DFT results

| compound | functional | singlet–triplet gap of the inserting species [kJ mol⁻¹] |
|---|---|---|
| GaBr + H₃Si–SiH₃ insertion reaction | CCSD(T) (Psi4, basis: cc-pV(T+d)Z) | 330.84 |